1. unsupported 6-cation-layer Hf0.5Zr0.5O2 (010) slab cleaved from the monoclinic P21/c phase, Hf and Zr in alternate planes, at +3% biaxial strain, bare: r2SCAN+rVV10 (remark: not checked against measurements; the k-mesh can miss a band edge) electron affinity (from the bulk band edge, face with the higher vacuum level) 3.86 eV, electron affinity (from the bulk band edge, face with the lower vacuum level) 3.78 eV
2. slab model of the orthorhombic Pca21 HfO2 (001) surface (free-standing, 2 cation layers), polar axis c, with 2 H2O taken up on each face and 1 × (H⁺ taken off on the positive face and H⁺ added on the negative face) per 26 Å² cell: HSE06 on r2SCAN+rVV10 geometries (remark: not checked against measurements; sensitive to the arrangement of H; the k-mesh can miss a band edge) electron affinity (from the bulk band edge, polarization's positive face) 0.60 eV, electron affinity (from the bulk band edge, polarization's negative face) 0.72 eV
3. a free-standing (111) film of 5 cation layers cut from monoclinic (P21/c) ZrO2, with 2 × (O replaced by 2 F) on each face per 49 Å² cell: one-shot HSE06 on r2SCAN+rVV10 orbitals and geometries (remark: not checked against measurements; the k-mesh can miss a band edge) electron affinity (from the bulk band edge, mean of both faces) 3.88 eV